| crystal | symmetry | case | functional | result | measured |
|---|---|---|---|---|---|
| h-MgO | - | - | r2SCAN meta-GGA | lowest optical phonon frequency at Γ (imaginary shown as negative) 303.4 cm⁻¹; average high-frequency dielectric constant 2.824 | MgO (Fm-3m): electronic permittivity 3.01 (single crystal, two-oscillator Lorentz fit, IR reflectance dispersion analysis) |
| Au5 Sr1 | P6/mmm, no. 191 | +0.75% [0001] uniaxial strain | DFT-LDA | lowest optical phonon frequency at Γ (imaginary shown as negative) 43.92 cm⁻¹ | - |
| Mn1 Se1 Te1 Zn1 | R-3m, no. 166 | - | PET-OMat-S (machine-learned potential) | lowest optical phonon frequency at Γ (imaginary shown as negative) 32.94 cm⁻¹ | - |
| B2 CuPd | - | +1% equibiaxial strain in (001) | AM05 | lowest optical phonon frequency at Γ (imaginary shown as negative) 218.6 cm⁻¹ | - |